[PBEsol] SrC2N2Te2 [C2/c] (remark: doubtful): average electron effective mass = 1.40 m₀
[PBE] Zn2HgS3 [P3m1]: average electron effective mass = 0.11 m₀
[PBE+D3(BJ)] ZnSn5O6 [Cm]: average electron effective mass = 0.31 m₀
[GLLB-SC] Pb3Se2Te [Immm], uniaxially strained by -2.4% along [010] (remark: doubtful): average electron effective mass = 0.16 m₀
[mBJ] HfGe3O8 [C2/m]: average electron effective mass = 0.37 m₀
[PBE] double perovskite BYNO, biaxially strained by -0.75% in the (001) plane (remark: doubtful): average electron effective mass = 0.67 m₀
[AM05] Li6PAs [P-6m2], +4.5% biaxial strain in the (10-10) plane: average electron effective mass = 0.31 m₀
[PBEsol] CdHgZn3S5 [R3m], biaxially strained by -2.25% in the (11-20) plane: average electron effective mass = 0.12 m₀
[revTPSS] Sc3TaO7 [C2221], -1% biaxial strain in the (001) plane: average electron effective mass = 1.37 m₀
[PBEsol] SrPbSn2O6 [P4/mmm]: average electron effective mass = 0.21 m₀
[MS2] BaSrOSe [P4/mmm], cell parameters taken from BaSrOS (remark: doubtful): average electron effective mass = 0.38 m₀
[PBEsol] SrZnNF [P4/nmm]: average electron effective mass = 0.28 m₀
[LDA] MgCdZn2O4 [Pm]: average electron effective mass = 0.17 m₀
[PBE] Sn2GeSiO8 [P2/m], biaxially strained by +2.25% in the (001) plane: average electron effective mass = 0.19 m₀
[PBEsol+SOC] cubic perovskite barium zirconate, uniaxially strained by +2.25% along [001]: average electron effective mass = 0.50 m₀
[rSCAN] Ba2ZrSnO6 [P4/mmm], +1% uniaxial strain along [100], other dimensions held: average electron effective mass = 0.32 m₀